{"formula": "CoSi", "sg": "P213", "case": "(310) surface, outer planes as cut: Si/Si/Co/Si at depths of 0.0/0.2/0.3/0.6 Å", "xc": "r2SCAN+rVV10//rev-vdW-DF2", "remark": "not checked against measurements", "surface energy σ (at mid-range chemical potentials) [J m-2]": 2.55}
{"formula": "Ag", "sg": "Fm3̄m, No. 225", "case": "phosphorus replacing silver at the intrinsic stacking fault on the (111) plane", "xc": "r2SCAN (VASP)", "net atomic charge of P from Bader analysis, site nearest the fault plane [e]": -0.5, "distance from P on the site closest to the fault plane to its nearest Ag neighbor [Å]": 2.895, "off-center displacement of P at the site closest to the fault plane [Å]": 0.01, "phosphorus Bader net charge away from the fault (bulk-like site) [e]": -0.5, "minimum P–Ag distance far from the fault plane [Å]": 2.893, "distance of the P atom from its ideal site in the bulk-like region far from the fault [Å]": 0.00}
{"formula": "pristine NiSi(010) in the Pnma setting with b as the smallest lattice parameter", "case": "Cl atom (in Cl3Ti; bonded to Ti, and to Si of the surface; one of 2 alike) of reacted TiCl4 (split into Cl3Ti (on Ni and Si) and Cl (on Si)), coverage = 0.89/nm2", "xc": "PBEsol ΔSCF on r2SCAN+rVV10 geometries", "remark": "not checked against measurements; the thin slab distorts; the surface is metastable, as it has a lower form; other products may be lower", "Cl 2p3/2 BE shift (after adding the work function of the surface without adsorbates, reference: Cl attached to Ti in TiCl₄ vapor) [eV]": -2.35}
{"formula": "the reaction W((CH3)3CN)* → W* + (CH3)3CN* on W(110)", "xc": "harmonic transition-state theory on optB88-vdW//rev-vdW-DF2", "remark": "the same calculation in rev-vdW-DF2 missed its lab check on barriers; the saddle has no imaginary mode on a rigid slab; the path may not begin at the reactant's pose", "log10(k_rev/s⁻¹) at 300 °C, per site at unit coverages": 3.5}
{"formula": "gaseous MeSO3H⁻", "case": "doublet, in loosely held pieces, anion of: methanesulfonic acid", "xc": "ωB97X-D3(BJ)", "minimum C-H distance [Å]": 1.084, "C–S distance [Å]": 4.238, "minimum S-O distance [Å]": 1.478, "minimum O-H distance [Å]": 0.968}
{"formula": "Ru", "sg": "P6₃/mmc, No. 194", "case": "tensile loading in the [0001] direction, uniaxial stress state", "xc": "DFT (PBEsol)", "remark": "past the first instability in r2SCAN", "true stress σ at a tensile strain of 22.5% [GPa]": 53.6}
{"formula": "Cu(100) surface carrying 1.0 adsorbed oxygen atoms per nm², with no termination before adsorption", "case": "removal of one surface atom as Cu(g), A = 1.01 nm² per surface cell", "xc": "rev-vdW-DF2//r2SCAN+rVV10", "remark": "not checked against measurements; an upper bound", "E_removal (easiest site found, any ligands from the surface) [eV]": 4.11}
{"formula": "Si₃N₄(0001) (β phase, NH₂: 6.0 nm⁻², NH: 6.0 nm⁻²)", "case": "surface N atom (bonded to H and Si, and to B of the adsorbate; donating an H bond to N; level with the adsorbate-free surface's top heavy atom) beside the adsorbed product of the step N-BCl2* + NH3 → N-BCl(NH2)* + HCl (earlier: BCl3 binds at N-H and loses Cl as HCl), coverage = 0.67/nm2", "xc": "HSE06 ΔSCF on r2SCAN+rVV10 geometries", "remark": "its lab check passed, but had no case like this; the product may have lower forms", "N 1s binding energy (referenced to the vacuum level of the adsorbate-free surface, calibrated to one measured line) [eV]": 401.52, "N 1s binding energy shift relative to the substrate peak [eV]": 1.08}